DFT results

diffusion of the interstitial H along the coincidence interface of tetragonal MoSi2(110) with N-terminated TiN(111), matched at 4:9 surface cells, rotated by 0.1°, TiN strained by 0.9% and 0.6% by DFT-r2SCAN (remark: this method missed its lab check; an idealized interface) -> activation energy for migration along [-111] 0.92 eV, E_a for in-plane migration perpendicular to [-111] 0.92 eV, lowest activation energy for migration along the boundary minus that in the bulk 0.56 eV, migration barrier in the easiest direction minus the bulk's, plus the segregation energy -0.79 eV